Simulation summary

When rhombohedral Cd3 Se2 Te3 Zn2 [No. 160] (-0.75% biaxial strain in the (0001) plane) is calculated with HSE06, the cell volume per atom is 29.9 Å^3/atom.
When orthorhombic Ba1 Br2 I2 Sr1 [No. 31] is calculated with PBEsol, the cell volume per atom is 33.9 Å^3/atom.
We ran PBEsol+D3(BJ) on tetragonal In2 Li1 Sb1 Te2 [No. 119] (-0.75% biaxial strain in the (110) plane) and found that its cell volume per atom is 31.2 Å^3/atom.
When Sc2O [P-3m1] is calculated with PBEsol, the cell volume per atom is 15.2 Å^3/atom.
We ran optB88-vdW on rhombohedral magnesium titanium nitride (MgTiN₂) [No. 166] and found that its cell volume per atom is 10.0 Å^3/atom.
We ran PET-MAD-S 1.6 (machine-learned potential) on monoclinic At6 Cs2 K3 Rb1 [No. 8] and found that its cell volume per atom is 55.5 Å^3/atom.
When tetragonal lanthanum rhodium silicide (LaRhSi) [No. 129] is calculated with vdW-DF-cx (remark: doubtful: it relaxed to a cell whose proportions differ from the given one's by over 8%), the cell volume per atom is 20.6 Å^3/atom.
We ran r2SCAN on Cu2HgTiSe2Te2 [Fmm2] and found that its cell volume per atom is 26.0 Å^3/atom.
We ran r2SCAN on rhombohedral Ca1 In1 S1 Se1 [No. 160] and found that its cell volume per atom is 24.7 Å^3/atom.
We ran r2SCAN+SOC on orthorhombic Ru-Ni compound RuNi [No. 59] and found that its cell volume per atom is 12.1 Å^3/atom.
When orthorhombic Ba1 Ca2 Sr1 Te6 Zn2 [No. 38] is calculated with r2SCAN+D3(BJ), the cell volume per atom is 32.0 Å^3/atom.
We ran PET-OMAD-S (machine-learned potential) on tetragonal Ge1 Se5 Sn4 [No. 79] and found that its cell volume per atom is 25.5 Å^3/atom.